First-principles data

Q: What does PBE0-D3(BJ)/SMD//B3LYP-D4 with no outer waters give for the formation of [Si(C2H2O3)(OH)3]⁻ and H2O from [SiO(OH)3]⁻ and C2H4O3 in aqueous media (ligand, in any protonation state: glycolate) (remark: not checked against measurements, and ωB97M-V/SMD's mean absolute error on binding constants is 8.1 log units)?
A: The log10 equilibrium constant (25 °C) is 9.6.

Q: What does r2SCAN on PBEsol geometries give for a-TaN (formed by rapid cooling of the melt) (remark: a learned potential made the glass)?
A: The DOS at E_F is 0.31 states/(eV atom) and the energy above the P-6m2 crystal is 0.481 eV/atom.

Q: What does harmonic transition-state theory on r2SCAN+rVV10//rev-vdW-DF2 give for the reaction Mo((CH3)3CN)2(N(CH3)2)2* → Mo(CH3C(CH2)(CH3)N)((CH3)3CN)(N(CH3)2)2* + H* on Mo(110) precovered with 3.4 N(CH3)2 per nm² (slab cell with a surface area of 1.75 nm²) (remark: the same calculation in rev-vdW-DF2 missed its lab check on clean surfaces' barriers; the layer rearranges into a higher form than its reference, and a lower one may exist; may be too fast, as any rise to the separated fragments isn't counted)?
A: The log10(k_f/s⁻¹) at 200 °C is 3.1, the log10(k_f/s⁻¹) at 300 °C is 3.4, the log10(k_f/s⁻¹) at 400 °C is 3.6 and the log10 of the unblocked reaction probability per gas-surface encounter at 300 °C (no blocking by the layer) is -10.2.

Task: estimate the RPBE//rev-vdW-DF2 result for Mo(CH3C(CH2)(CH3)N) adsorbed on Si-terminated Mo3Si(110) (remark: the same calculation in rev-vdW-DF2 missed its lab check).
Answer: E_form using solid Mo and CH4, NH3 and H2 gases as references 5.03 eV